Computed values

| Crystal | Space group | Functional | Mean atomic volume [Å³/atom] |
|---|---|---|---|
| MgYCsTeSe2 | No. 63 | r²SCAN+rVV10 | 34.2 |